Calculated properties

Task: estimate the MACE-MPA-0 (machine-learned potential) result for rock-salt SnSb in Fm-3m (+1% uniaxial strain along [001], other dimensions held).
Answer: minimum optical phonon frequency ω<sub>min</sub> at the Γ point (imaginary modes negative) 23.63 cm⁻¹

Q: What does r²SCAN give for O<sub>4</sub>SiZr in F-43m, #216 (5 GPa)?
A: The minimum optical phonon frequency ω<sub>min</sub> at the Γ point (imaginary modes negative) is -119.7 cm⁻¹.

Task: estimate the GGA-PBEsol result for Be<sub>2</sub>PtRu in P4/mmm, #123 (applied [100]–[001] shear of +3.6%).
Answer: minimum optical phonon frequency ω<sub>min</sub> at the Γ point (imaginary modes negative) 115.6 cm⁻¹

Task: estimate the GGA-PBE result for SnO2 in I41/amd (on the lattice of TiO2).
Answer: minimum optical phonon frequency ω<sub>min</sub> at the Γ point (imaginary modes negative) 85.63 cm⁻¹, average high-frequency dielectric constant 3.568, mean long-wavelength refractive index 1.889 and Δn (n<sub>e</sub> − n<sub>o</sub>) 0.031
As measured, unstrained SnO2 (P42/mnm) has an electronic permittivity of 4.1 (approximate value) and a refractive index of 2.1. As measured, unstrained SnO2 (cassiterite (rutile), P42/mnm) has a size of the birefringence of 0.097 (at 589 nm).

Task: estimate the GGA-PBE result for ordered Ga<sub>0.4</sub>Al<sub>0.6</sub>As in I-4m2, #119 ((001) in-plane biaxial strain of +1.6%).
Answer: minimum optical phonon frequency ω<sub>min</sub> at the Γ point (imaginary modes negative) 59.86 cm⁻¹

Q: What does optB86b-vdW give for cubic AlLaO<sub>3</sub> ((001) in-plane biaxial strain of +2%)?
A: The minimum optical phonon frequency ω<sub>min</sub> at the Γ point (imaginary modes negative) is 130.2 cm⁻¹.

Q: What does GGA-PBEsol give for InN ((10-10) in-plane biaxial strain of +2%)?
A: The minimum optical phonon frequency ω<sub>min</sub> at the Γ point (imaginary modes negative) is 81.95 cm⁻¹.

Q: What does PET-OMat-S (machine-learned potential) give for AsFeNa in P4/nmm, #129?
A: The minimum optical phonon frequency ω<sub>min</sub> at the Γ point (imaginary modes negative) is 123.5 cm⁻¹.